{"compound": "GaN", "system": "Ge_{N} center, charge +2, spin 3/2, about C3v symmetry, nucleus: Ga with 3 N at 1.90 Å and 1 Ge at 2.41 Å, 2.41 Å from the atom with the most spin", "method": "PBEsol on HSE06 geometries", "CQ(⁶⁹Ga) [MHz]": 52.0, "net unpaired spin inside the atomic Voronoi polyhedron [electrons]": 0.110}